Calculated properties

Within r2SCAN-D4/SMD//B3LYP-D4 with 12 explicit outer waters, the protolytic equilibrium [Cu(C3H3O4)(H2O)2] ⇌ [Cu(C3H2O4)(H2O)2]⁻ + H⁺ in aqueous medium (ligand, in any protonation state: malonate) (remark: the same calculation in ωB97M-V/SMD missed its lab check; the method's mean absolute error on like measurements is 2.6 log units) is found to have a pK_a at 25 °C of 0.3.
a polycrystalline C11b MoSi2 interconnect line with a 0.5 nm nonconducting liner (aspect ratio 2, 295 K, diffuse walls, grain length = line width) was studied in LAK + a Boltzmann-Landauer line model (remark: not checked against measurements; some of the line model's inputs missed their lab checks; the grain boundaries' resistance may depend on the cell; the grain boundaries' resistance may not be converged), where its R_line per unit length at trench CD = 8 nm equals 59400 Ω/μm, its R_line per unit length at trench CD = 10 nm equals 28800 Ω/μm, its R_line per unit length at trench CD = 15 nm equals 8030 Ω/μm, its R_line per unit length at trench CD = 20 nm equals 3320 Ω/μm and its R_line per unit length at trench CD = 50 nm equals 219 Ω/μm.
Within LDA, TiO2 (anatase, 8 f.u.) with 2 of the Ti sites occupied by Sr and 2 of the O sites vacant (most stable of the configurations tested, unstressed P-1 structure, axes as in ideal anatase with a ≤ b) (remark: not checked against measurements; the anatase cell is probably only metastable; the anatase cell is partly reconstructed) is found to have a cell length a of 3.675 Å, a lattice parameter b of 3.924 Å, a lattice constant c of 10.724 Å, a V_cell/Z of 38.45 Å³ and a maximum deviation of the cell angles from 90° of 4.4 °.
Within r2SCAN molecular dynamics, a recoiling As atom in GaAs in F-43m (bonded to 4 Ga, 144-atom cell at 0 K, kicked along [0.17 -1 0.01], 48° from pointing at a bonded neighbour, on a line that passes 1.6 Å from the Ga atom 4.4 Å ahead, one trajectory after a recoil of 15.7 eV) is found to have a time of maximum E_pot of 193.5 fs, a displacement of the primary knock-on atom from its lattice site at maximum potential energy of 4.67 Å, an As–As distance of closest approach in the simulation cell of 2.18 Å, a minimum As–Ga distance reached in the cell of 1.98 Å and a Ga–Ga distance of closest approach in the simulation cell of 2.25 Å.